Computed values

At the PBEsol on HSE06 geometries level, a substitutional Mo dopant in C (Fd-3m) (charge +1, spin 1/2, about C2v symmetry, nucleus: C with 4 C at 1.52 to 1.55 Å, 3.91 Å from the atom with the most spin, mean of 4 alike) shows an isotropic ¹³C hyperfine coupling a of 2.50 MHz, an axial ¹³C hyperfine coupling b (A∥ = a + 2b) of 0.65 MHz and a net spin on the atom (in its Voronoi cell) of 0.003 electrons.